We ran r2SCAN+rVV10 on a free-standing (100) film of 4 cation layers cut from polar orthorhombic (Pca21) Hf0.5Zr0.5O2 (polar axis c, Hf and Zr in alternate planes, with 2 × (O replaced by 2 F) on each face per 26 Å² cell) (remark: not checked against measurements; the k-mesh can miss a band edge) and found that its ionisation energy (polarization's positive face) is 9.58 eV, its ionisation energy (polarization's negative face) is 9.62 eV, its electron affinity (polarization's positive face) is 4.90 eV, its electron affinity (polarization's negative face) is 4.94 eV and its calculated band gap (counting any surface states) is 4.68 eV.
When HfO2:Cr (Pca2₁, 6.25% cation-site substitution, 1.56% of O sites vacant for charge balance) (stress-free, one Hf30Cr2O63 SQS, monodomain, 1 = long axis, 3 = polarization direction with fluorite as the nonpolar reference) is calculated with HSE06 (remark: not checked against measurements), the piezoelectric constant e33 is -1.40 C/m², the piezoelectric constant e31 is -1.64 C/m², the piezoelectric constant e32 is -1.23 C/m², the piezoelectric constant e15 is -0.33 C/m² and the piezoelectric constant e24 is 0.44 C/m².
We ran r2SCAN + Boltzmann transport with a constant mean free path on YIr3 in R-3m (r2SCAN structure) (remark: this method missed its lab check; the bands' parts of the mean Hall coefficient nearly cancel, so unequal scattering could change even its sign) and found that its ordinary weak-field Hall coefficient at 295 K (negative if electron-like) (field along a) is 0.593 ×10⁻¹⁰ m³/C, its ordinary weak-field Hall coefficient at 295 K (negative if electron-like) (field along c) is 1.25 ×10⁻¹⁰ m³/C and its ordinary weak-field Hall coefficient at 295 K (negative if electron-like) (averaged over directions) is 0.813 ×10⁻¹⁰ m³/C.
When a C atom (bonded to 3 H and Ga, and to Al of the surface) of intact adsorbed GaMe3 on a-Al2O3 with F coverage of 7.2 nm⁻² (at a coverage of 0.90/nm²) is calculated with PBEsol ΔSCF on r2SCAN+rVV10 geometries (remark: not checked against measurements; one small patch, and a learned potential made the glass; the surface is metastable, as it has a lower form; at best metastable, as a reacted form is lower; a bond of the surface opens), the core-level C 1s binding-energy shift (relative to C bonded to 3 H and Ga in gaseous GaMe3) is 1.07 eV.
We ran optB88-vdW//rev-vdW-DF2 on the reaction C2H4* → 2 CH2* on Si-terminated C54-TiSi2(111) (remark: not checked against measurements) and found that its reaction energy (each species adsorbed separately) is 0.24 eV.
We ran DD-r2SCAN on a F-for-N substitution in gallium mononitride (GaN) (lowest-energy configuration for each charge state) (remark: not checked against measurements) and found that its relaxation volume (charge +2, Fermi level at the valence band top) is 6.3 Å³, its relaxation volume (charge +2, Fermi level at the conduction band bottom) is 18.4 Å³, its slope of the formation energy with tensile biaxial strain in the (001) plane (charge +2, Fermi level at the valence band top) is -189 meV/% and its slope of the formation energy with tensile strain under uniaxial stress along [100] (charge +2, Fermi level at the valence band top) is -64 meV/%.
We ran ωB97M-V//ωB97X-D3(BJ) on the gas-phase dissociation AuMe → Au + CH3 (remark: not checked against measurements) and found that its bond dissociation energy at 0 K is 2.51 eV.
We ran PBEsol on HSE06 geometries on the model's 13 Si atoms bonded to four O in the amorphous SiO2 on the channel's upper face in a stack of HfO2/SiO2 on Si0.75Ge0.25(001) strained to Si (remark: atoms' shifts narrowly missed their lab check; one small model of the interface; the alloy is an ordered stand-in; the frozen core made Si's shifts 12% too large in test molecules; includes this model's interface dipole) and found that its mean initial-state Si 2p binding-energy shift (relative to the mean line inside the Si0.75Ge0.25) is 1.37 eV, its lowest initial-state Si 2p binding-energy shift (relative to the mean line inside the Si0.75Ge0.25) is 0.93 eV and its highest initial-state Si 2p binding-energy shift (relative to the mean line inside the Si0.75Ge0.25) is 1.77 eV.